Formula; System; Theory; Pt-O distance (new bond in the first product) [Å]; Pt-O Mayer bond order (new bond in the first product); Hirshfeld charge on the Pt in the first product [e]
gas-phase oxygen transfer Pt(acac)2 + N2O → PtO(acac)2 + N2; acac: acetylacetonate; ωB97X-D3(BJ); 1.75; 1.73; 0.63